Simulation summary

transition-state theory on r2SCAN+rVV10 gives the reaction Ru(PhEt)* + H2 → RuH(PhEt·H)* on amorphous MoO3 with 4.1 OH per nm² (a model of molybdenum's native oxide), carrying the product of Ru(PhEt)(Et-chd) → Ru(PhEt)* + Et-chd (1.46 nm² cell, gas at 10 Pa) (remark: not checked against measurements; a lower path may exist; a structure isn't fully relaxed; an approximate top, which may be no true saddle; includes a rearrangement of the surface; its electronic state is in doubt; one patch of a glass that a learned potential made; the precursor's own reaction is doubtful; the product can fall back, so it assumes a further step that takes 1 s; with estimated vibrations) a log10 of the net rate per site in s⁻¹, ignoring competing reactions (150 °C) of -11.1, a log10 of the net rate per site in s⁻¹, ignoring competing reactions (250 °C) of -11.0, a log10 of the net rate per site in s⁻¹, ignoring competing reactions (350 °C) of -10.9 and a log10 of the net rate per site in s⁻¹, ignoring competing reactions (450 °C) of -10.9.